DFT results

[RPBE on rescaled r2SCAN geometries] VN (vanadium nitride) in Fm-3m, No. 225, cleavage along the (110) plane, cleavage across an interplanar gap of 1.45 Å, exposing V and N atoms on each side (remark: not checked against measurements; may be of another magnetic state; in r2SCAN the structure is unstable, or nearly so, even before it's strained): peak traction (in rigid separation, estimated at r2SCAN's peak opening) = 34.9 GPa
[r2SCAN+rVV10 on r2SCAN geometries] SiC in P63mc, cleavage on the (0001) plane, wurtzite structure, cut between atomic planes 1.90 Å apart, with Si outermost on one side and C on the other (remark: not checked against measurements): peak traction (in rigid separation, estimated at r2SCAN's peak opening) = 58.4 GPa
[PBEsol on rescaled r2SCAN geometries] BeO (beryllium oxide) in P63mc, No. 186, cleavage along the (0001) plane, w-structure, fracture between planes separated by 1.65 Å, exposing Be on one side and O on the opposite side (remark: not checked against measurements): peak traction (in rigid separation, estimated at r2SCAN's peak opening) = 55.6 GPa